DFT results

Calculations on a neutral Cl vacancy in Rb2CaCl2I2 (space group I4/mmm) (35-atom cell) with GW (G₀W₀@r2SCAN) yield a theoretical largest gap near EF of 3.447 eV and a theoretical E_gap (HOMO-LUMO) of 2.483 eV. Calculations on Na2O3U (space group No. 12) with r2SCAN yield a maximum spin magnetic moment on a single atom of 1.646 μB. Calculations on a neutral S vacancy in MgSSeZn (space group No. 186) (32-atom cell) with PBEsol yield a theoretical largest gap near EF of 1.680 eV and a theoretical E_gap (HOMO-LUMO) of 1.680 eV. With PET-OMat-S (machine-learned potential), we obtain for MnRuScSi2 (space group No. 119) a bulk modulus K of 146 GPa. With DD-RSH-CAM, we obtain for ordered Li2S0.5Se0.5 (space group No. 123) a theoretical largest gap near EF of 4.676 eV and a theoretical E_gap (HOMO-LUMO) of 4.676 eV. Calculations on the (100) surface of Al2MoO6 (space group No. 136) (6.7 Å film) with r2SCAN yield a surface energy γ of 1.34 J/m². With r2SCAN+D3(BJ), we obtain for a sheet of BiIn2Sb3Te9 (space group Cm) (2 layers) a VBM depth below vacuum of 5.10 eV. Calculations on cesium tribromide (space group No. 62) with r2SCAN+SOC yield a theoretical lowest direct bandgap of 2.623 eV. With r2SCAN, we obtain for the (110) surface of Al2CuPd (space group No. 225) (10.6 Å film) a surface energy γ of 1.24 J/m². Calculations on the (110) surface of Zr2Ru3PdSi3 (space group Amm2) (3.5 Å film) with r2SCAN yield a surface energy γ of 2.27 J/m². With PBEsol, we obtain for a neutral O vacancy (next to 1 Ag, 1 Ni and 2 Pt) in AgNiO4Pt (space group No. 74) (28-atom cell) an electronic density of states near the Fermi level (within about 0.4 eV) of 0.294 states/eV per atom, a spin polarization P close to the Fermi level of 30.70 %, a cell spin magnetic moment of 3.806 μB and a maximum spin magnetic moment on a single atom of 0.788 μB. Calculations on a neutral Mo vacancy (site 1 of 3) in ordered W0.5Mo0.5 (space group No. 38) (36-atom cell, Mo-rich) with WC (remark: doubtful: it includes the strain energy of another functional's geometry) yield an E_f of 3.53 eV. Calculations on a neutral Mg-on-Nb antisite defect (site 2 of 2) in MgNb2O8Zr (space group No. 5) (24-atom cell, from the pure elements) with r2SCAN yield an E_f of 8.30 eV. With r2SCAN, we obtain for the (11-20) surface of C2InSSc4 (space group No. 187) (5.0 Å film) an average nearest-neighbor distance of 2.317 Å, a film thickness measured between the outermost atomic centers of 4.026 Å and a closest atom–atom distance of 2.100 Å. With r2SCAN, we obtain for the (110) surface of Cu2F6La (space group No. 12) (3.7 Å film) a total magnetic moment per atom of 0.11 μB/atom. With PBEsol, we obtain for a neutral I vacancy (3-fold site) in BrI2PZn3 (space group No. 6) (28-atom cell) a cell spin magnetic moment of 1 μB and a maximum spin magnetic moment on a single atom of 0.088 μB. Calculations on the (010) surface of NiS4Zr2 (space group No. 8) (9.1 Å film) with HSE06 yield a VBM depth below vacuum of 5.25 eV. Calculations on Cl5RbSn2 (space group No. 140) with r2SCAN yield an a-axis length of 8.089 Å and a c lattice constant of 14.37 Å. Calculations on HfIr2Ga (space group Fmmm) with HSE06 yield a volume per atom of 15.5 Å³ per atom. With LDA, we obtain for the (110) surface of FeNi2 (space group No. 139) (8.7 Å film) a WF of 5.04 eV. With r2SCAN, we obtain for NbSe (space group P-6m2) an electronic density of states near the Fermi level (within about 0.4 eV) of 0.646 states/eV per atom, a VRH shear modulus G of 86.79 GPa, an aggregate Young's modulus Y (VRH) of 220.2 GPa, a c11 of 238.7 GPa, a c12 of 95.32 GPa and a c13 of 114.5 GPa. Calculations on neutral H in an interstitial position in AlMo4Nb5 (space group No. 123) (40-atom cell) with r2SCAN yield an electronic density of states near the Fermi level (within about 0.4 eV) of 0.597 states/eV per atom. With MS-B86bl, we obtain for the (11-20) surface of FrPbCO3F (space group P-6m2) (13.5 Å film) an electron affinity of 1.63 eV. Calculations on a neutral Y vacancy (site 2 of 2) in Pt12TaY3 (space group No. 123) (32-atom cell) with r2SCAN-L yield an electronic density of states near the Fermi level (within about 0.4 eV) of 0.622 states/eV per atom.